Computed values

We ran DFT-r2SCAN on PdCu4Sn in F-43m and found that its density is 9.710 g/cm³, its mean distance to the nearest neighbour is 2.573 Å, its lattice constant a is 6.896 Å and its mean distance from the Sn site to its 16 nearest neighbours is 2.891 Å.
When YZrSbO6 in P-31c is calculated with DFT-HSE06, the density is 5.538 g/cm³, the mean distance to the nearest neighbour is 2.036 Å, the lattice constant a is 5.351 Å and the lattice constant c is 9.622 Å.
We ran DFT-r2SCAN on CsGeSbBr6 in P312 and found that its lattice constant a is 7.220 Å, its lattice constant c is 8.258 Å, its density is 3.594 g/cm³ and its mean distance to the nearest neighbour is 2.909 Å.
We ran DFT-PBEsol on Sc2MnCuIn4 in Amm2 and found that its density is 7.093 g/cm³, its mean distance to the nearest neighbour is 2.710 Å, its lattice constant a is 7.176 Å, its lattice constant b is 4.236 Å, its lattice constant c is 10.28 Å and its mean distance from the In site to its 12 nearest neighbours is 3.038 Å.
We ran DFT-PBEsol on YRu3AlBi in P-6m2 and found that its volume is 18.5 Å³ per atom.
We ran PET-OMat-S (machine-learned potential) on Mg3Cd3S4Se2 in P3m1 (-1.5% (0001) biaxial strain) and found that its volume is 25.4 Å³ per atom.
We ran DFT-PBEsol on Ti3InN in Pm-3m (-1% biaxial strain in the (001) plane) and found that its theoretical band gap is 0.00 eV.
We ran WC on La4AgZn2Al in C2/m (C2/m ordered phase) (remark: doubtful: it includes the strain energy of another functional's geometry) and found that its energy of formation is -0.24 eV per atom.
When Hg3ZnTe4 in Amm2 is calculated with DFT-HSE06 (remark: doubtful: it includes the strain energy of another functional's geometry), the energy relative to the I-42m order is 6.783 meV/atom.
When La2Ir3GaSi4 in P-4m2 (at a pressure of 1.5 GPa) is calculated with DFT-r2SCAN, the density of states within about 0.2 eV of the Fermi level is 0.582 states/eV per atom.
We ran MN15-L on Ne in Fm-3m and found that its mean electron mass is 0.77 electron masses. Experimentally, Ne (solid, Fm-3m) has an electron mass of 0.5 m_e (from Wannier series of methyl iodide impurity, impurity absorption spectra).
When Lu3PBi2 in P-3m1 is calculated with DFT-HSE06 (remark: doubtful: it includes the strain energy of another functional's geometry), the energy of formation is -1.16 eV per atom.